Q: What does HSE06 give for a neutral antimony-on-phosphorus antisite defect (SbP) (site 2 of 2) in monoclinic Ga7P2As2Sb3 in Cm, No. 8 (28-atom simulation cell, with respect to the elemental phases) (remark: doubtful: it includes the strain energy of another functional's geometry)?
A: The formation energy is 0.57 eV.

Task: estimate the r2SCAN result for a neutral vacancy on the hafnium sublattice (VHf) (site 3 of 3) in monoclinic Hf3TaNb3C7 in Cm, No. 8 (42-atom simulation cell, with respect to the elemental phases).
Answer: formation energy 6.50 eV

Task: estimate the PBEsol result for a neutral vacancy on the zirconium sublattice (VZr) (site 1 of 2) in orthorhombic Zr2Sn in Pnma, No. 62 (24-atom supercell, Zr-rich conditions).
Answer: formation energy 2.43 eV

Task: estimate the SevenNet-0+D3(BJ) (machine-learned potential) result for a neutral vacancy on the copper sublattice (VCu) in orthorhombic PdCuGaO4 in Imma, No. 74 (28-atom simulation cell, with respect to the elemental phases).
Answer: formation energy 1.36 eV

Task: estimate the rSCAN result for neutral interstitial phosphorus (P_i) in orthorhombic Ga8P7As in Fmm2, No. 42 (32-atom simulation cell, with respect to the elemental phases) (remark: doubtful: it includes the strain energy of another functional's geometry).
Answer: formation energy 4.13 eV

Q: What does AM05 give for neutral hydrogen at an interstitial site (H_i) in orthorhombic CaPtPb2O6 in Cmmm, No. 65 (30-atom simulation cell, with respect to the elemental phases) (remark: doubtful: it includes the strain energy of another functional's geometry)?
A: The formation energy is -0.53 eV.

Task: estimate the HSE06 result for a neutral H interstitial in Y2ScN3 in Cmc21 (36-atom cell, from the pure elements) (remark: doubtful: it includes the strain energy of another functional's geometry).
Answer: formation energy 1.14 eV

Q: What does PBEsol give for a neutral vacancy on the oxygen sublattice (VO) in monoclinic caustic soda (24-atom simulation cell, with respect to the elemental phases)?
A: The formation energy is 3.62 eV.

Q: What does MACE-MPA-0 (machine-learned potential) give for a neutral vacancy on the silver sublattice (VAg) in rhombohedral Ba4Ag2Ga in R-3m, No. 166 (28-atom simulation cell, with respect to the elemental phases)?
A: The formation energy is 0.64 eV.

Task: estimate the PBEsol result for a neutral vacancy on the tantalum sublattice (VTa) (8-fold site) in tetragonal Ta8Ir in I4/mmm, No. 139 (27-atom supercell, Ta-rich conditions).
Answer: formation energy 3.13 eV

Task: estimate the HSE06 result for a neutral vacancy on the gallium sublattice (VGa) (site 1 of 3) in orthorhombic Ba4Ga3Ge in Pmm2, No. 25 (32-atom simulation cell, with respect to the elemental phases) (remark: doubtful: it includes the strain energy of another functional's geometry).
Answer: formation energy 1.13 eV

Task: estimate the r2SCAN result for a neutral K antisite on the Rb site in Br2K2ORb2 in I4/mmm (35-atom cell, μi = μi(pure element)).
Answer: formation energy 0.03 eV